Calculated properties

Compound  Case  Functional  Remark  Segregation energy from substitutional solution in bulk copper (negative when the solute is bound) [eV]
In dopant in an asymmetrical Σ9 [1-10] (111)/(-1-15) tilt grain boundary of FCC Cu  replacing Cu at the most open boundary site, coverage of one solute atom per 1.00 nm²  r2SCAN  this method missed its lab check  -0.65